According to r2SCAN on r2SCAN+rVV10 geometries, a surface Zr atom (bonded to 6 O, and to Cl of the adsorbate; 1.3 Å below the adsorbate-free surface's top heavy atom; one of 3 alike) beside reacted SOCl2 (split into ClOS (on O and Zr) and Cl (on Zr)) on bare monoclinic ZrO2(-111) (coverage 0.75 per nm²) (remark: other products may be lower) has a Bader charge of Zr (ground state) of 2.63 e, a Bader charge of Zr (with the core hole, counting its charge) of 2.66 e and a range of the initial-state Zr 3d5/2 shifts over the like atoms (highest less lowest) of 0.40 eV.